Computed values

compound & system & theory & remark & F IAO charge (ground state) [e] \\
\hline
a-Al$_{2}$O$_{3}$ on a-InGaZn$_{4}$O$_{7}$ & added F atom (bonded to 2 In at 2.10 to 2.14 Å with an angle of 106°; 1.0 Å into the amorphous InGaZn4O7 from the interface) at an O vacancy with added F (charge +1; 1.0 Å into the amorphous InGaZn4O7 from the interface) in a stack & HSE & one small model of the interface; includes a wider rearrangement of the stack & -0.54 \\